Within DFT (PBEsol), ordered Sc₀.₂Al₀.₈N (Imm2) (remark: without LO-TO splitting) is found to have a maximum zone-center phonon frequency (no LO-TO splitting) of 771 1/cm.
Within AM05, NbCu₂Al (P4/mmm) (remark: without LO-TO splitting) is found to have a maximum zone-center phonon frequency (no LO-TO splitting) of 298 1/cm.
Within DFT (PBEsol), CuHgAlTe₃ (Cm) (remark: without LO-TO splitting) is found to have a maximum zone-center phonon frequency (no LO-TO splitting) of 316 1/cm.
ordered Co₂Sn₀.₅Ge₀.₅ (Pmc2₁) was studied in PET-OMat-S (machine-learned potential) (remark: without LO-TO splitting), where its maximum zone-center phonon frequency (no LO-TO splitting) equals 277 1/cm.
Within DFT (PBEsol), Sc₂CoIn₈ (P4/mmm) (remark: without LO-TO splitting) is found to have a maximum zone-center phonon frequency (no LO-TO splitting) of 214 1/cm.
Within DFT (PBEsol), MnNiF₆ (R3̄) (remark: without LO-TO splitting) is found to have a maximum zone-center phonon frequency (no LO-TO splitting) of 565 1/cm.
ordered Nb₂W₂.₅Mo₀.₅ (P4/mmm) was studied in PET-OMat-S (machine-learned potential) (remark: without LO-TO splitting), where its maximum zone-center phonon frequency (no LO-TO splitting) equals 258 1/cm.
Cd₆LaSc (P4/mmm) was studied in PET-OMAD-S (machine-learned potential) (remark: without LO-TO splitting), where its maximum zone-center phonon frequency (no LO-TO splitting) equals 184 1/cm.
Within hybrid DFT (HSE06), Ca2CoPtN (P4/mmm) (remark: without LO-TO splitting) is found to have a maximum zone-center phonon frequency (no LO-TO splitting) of 892 1/cm.
CaTaNO₂ (P4/mmm) was studied in SevenNet-l3i5 (machine-learned potential) (remark: without LO-TO splitting), where its maximum zone-center phonon frequency (no LO-TO splitting) equals 620 1/cm.
Within PET-MAD-S 1.6+D3(BJ) (machine-learned potential), C₅H₅I₃GaN (P2₁/c) (remark: without LO-TO splitting) is found to have a maximum zone-center phonon frequency (no LO-TO splitting) of 3186 1/cm.
Tl₂LiAlH₆ (Fm3̄m) was studied in DFT (PBEsol) (remark: without LO-TO splitting), where its maximum zone-center phonon frequency (no LO-TO splitting) equals 1447 1/cm.
Within r2SCAN+D3(BJ), ordered Hf₀.₅Zr₀.₅SeTe (C2/m) (remark: without LO-TO splitting) is found to have a maximum zone-center phonon frequency (no LO-TO splitting) of 228 1/cm.
BaMgAg₂Ta₂O₈ (P3̄) was studied in DFT (PBEsol) (remark: without LO-TO splitting), where its maximum zone-center phonon frequency (no LO-TO splitting) equals 851 1/cm.
Within rev-vdW-DF2, CuN₂ (R3̄m) (remark: without LO-TO splitting) is found to have a maximum zone-center phonon frequency (no LO-TO splitting) of 339 1/cm.
Within PET-MAD-S 1.6 (machine-learned potential), Mg₆Zn₄CdSi (Cmmm) (remark: without LO-TO splitting) is found to have a maximum zone-center phonon frequency (no LO-TO splitting) of 295 1/cm.